Within GGA-PBEsol, W6Mo (space group Fmmm) (-0.75% uniaxial strain along [010]) is found to have a lattice constant a of 3.154 Å, a lattice constant b of 4.416 Å, a lattice constant c of 31.30 Å, a density of 18.27 g/cm³, a mean distance to the nearest neighbour of 2.713 Å and a shortest distance from W to its first shell of neighbours of 2.713 Å.